Calculated properties

Compound, Symmetry, Case, expt., Method, Remark, Result
Sc3AgIn2, P-3m1, "(10-10) surface, 8.5 Å film", -, DFT (r2SCAN), -, mean distance to the nearest neighbour 2.916 Å; distance between the film's outermost nuclei 6.975 Å; shortest distance between two atoms 2.757 Å
NbNi2Al, P63/mmc, -, -, HSEsol, -, density of states within about 0.4 eV of the Fermi level 0.376 states/eV per atom
Sr2NbN3, C2/c, "Nb-site Ir (IrNb), sublattice concentration 1/4", -, DFT (r2SCAN), -, substitution energy 5.67 eV
B2 rhodium aluminide, -, "Bi atom occupying an Al lattice site, 1-in-16 replacement", -, TM, doubtful: it includes the strain energy of another functional's geometry, substitution energy 4.49 eV
Ga5As3Se3, Pmm2, "Ga-site Sn (SnGa) (next to 3 As and 1 Se), sublattice concentration 1/30", -, PBEsol+D3, doubtful: it includes the strain energy of another functional's geometry, substitution energy 1.41 eV
Zr2Pd2Ag2InAl, P-4m2, "neutral Al vacancy, 32-atom cell", -, HSE12s, -, density of states within about 0.4 eV of the Fermi level 0.378 states/eV per atom
PtCu6, P-1, -, -, MACE-MPA-0 (machine-learned potential), -, volume 12.6 Å³/atom
BaOsF6, R-3m, -, -, hybrid DFT (HSE06), -, computed gap between filled and empty levels 2.200 eV; largest spin moment on one atom 1.253 μB
Rb4NiO4, C2/m, "(010) surface, 6.3 Å film", -, DFT (PBEsol), -, surface energy 0.38 J/m2
TeO3, C2/m, "atomically thin sheet, number of layers: 3", -, r2SCAN+rVV10, -, computed smallest direct gap 3.500 eV
Al3In5O12, Imm2, -, -, hybrid DFT (HSE06), -, mean distance from In to its 5 nearest neighbours 2.125 Å
rutile CrO2, -, -, "saturation moment per atom = 0.67 μB (rutile, magnetization)", hybrid DFT (HSE06), -, magnetic moment 0.67 μB/atom